{"formula": "BaLaB12", "sg": "P4/mmm", "xc": "r2SCAN", "interband ε2 (3 eV)": 5.4, "interband ε2 (5 eV)": 8.3}
{"formula": "Ca₃IrGa₃Ge₂", "sg": "P6̄2m", "xc": "r2SCAN", "interband ε2 (0.5 eV)": 8.2, "interband ε2 (0.75 eV)": 13, "interband ε2 (1 eV)": 15, "interband ε2 (1.25 eV)": 21, "interband ε2 (1.5 eV)": 20, "interband ε2 (2 eV)": 20}
{"formula": "La₂Sc₄Sn₃O₂", "sg": "I4/mmm", "xc": "r2SCAN", "interband ε2 (0.5 eV)": 28, "interband ε2 (0.75 eV)": 20, "interband ε2 (1 eV)": 16, "interband ε2 (1.25 eV)": 15, "interband ε2 (1.5 eV)": 13, "interband ε2 (2 eV)": 14}
{"formula": "Y₄Sn₂N", "sg": "I4/mmm", "xc": "r2SCAN", "interband ε2 (3 eV)": 8.6, "interband ε2 (5 eV)": 8.7}
{"formula": "BaRhCuZn", "sg": "R3m", "xc": "r2SCAN", "interband ε2 (3 eV)": 7.2, "interband ε2 (5 eV)": 3.0}
{"formula": "YbGa", "sg": "Pm3̄m", "xc": "r2SCAN", "interband ε2 (0.5 eV)": 22, "interband ε2 (0.75 eV)": 81, "interband ε2 (1 eV)": 28, "interband ε2 (1.25 eV)": 30, "interband ε2 (1.5 eV)": 18, "interband ε2 (2 eV)": 17}
{"formula": "MnPd₆Cu", "sg": "Fm3̄m", "xc": "r2SCAN", "interband ε2 (0.5 eV)": 60, "interband ε2 (0.75 eV)": 41, "interband ε2 (1 eV)": 33, "interband ε2 (1.25 eV)": 28, "interband ε2 (1.5 eV)": 25, "interband ε2 (2 eV)": 19}
{"formula": "Rh₃SbTe", "sg": "Pmc2₁", "xc": "r2SCAN", "interband ε2 (3 eV)": 14, "interband ε2 (5 eV)": 7.4}
{"formula": "ScZr₂Pt₉", "sg": "P4/mmm", "xc": "r2SCAN", "interband ε2 (3 eV)": 32, "interband ε2 (5 eV)": 9.4}
{"formula": "La₃TeO₇", "sg": "Cmcm", "xc": "r2SCAN", "interband ε2 (0.5 eV)": 0.02, "interband ε2 (0.75 eV)": 0.02, "interband ε2 (1 eV)": 0.02, "interband ε2 (1.25 eV)": 0.01, "interband ε2 (1.5 eV)": 0.01, "interband ε2 (2 eV)": 0.00}
{"formula": "Ti2CuZn5", "sg": "I4/mmm", "xc": "r2SCAN", "interband ε2 (3 eV)": 16, "interband ε2 (5 eV)": 12}
{"formula": "CdBi₂", "sg": "I4₁22", "xc": "r2SCAN+rVV10", "interband ε2 (0.5 eV)": 9.1, "interband ε2 (0.75 eV)": 12, "interband ε2 (1 eV)": 16, "interband ε2 (1.25 eV)": 24, "interband ε2 (1.5 eV)": 47, "interband ε2 (2 eV)": 41}
{"formula": "VFeCoRu", "sg": "Pmmm", "xc": "r2SCAN", "interband ε2 (0.5 eV)": 54, "interband ε2 (0.75 eV)": 37, "interband ε2 (1 eV)": 32, "interband ε2 (1.25 eV)": 33, "interband ε2 (1.5 eV)": 43, "interband ε2 (2 eV)": 32}
{"formula": "Zr₂TiPd₃", "sg": "Cmmm", "xc": "r2SCAN", "interband ε2 (0.5 eV)": 83, "interband ε2 (0.75 eV)": 62, "interband ε2 (1 eV)": 46, "interband ε2 (1.25 eV)": 31, "interband ε2 (1.5 eV)": 23, "interband ε2 (2 eV)": 14}
{"formula": "Pr2Mo2C3", "sg": "P21/c", "xc": "r2SCAN", "interband ε2 (3 eV)": 13, "interband ε2 (5 eV)": 11}
{"formula": "VRhIrZn", "sg": "F4̄3m", "xc": "r2SCAN", "interband ε2 (3 eV)": 31, "interband ε2 (5 eV)": 9.1}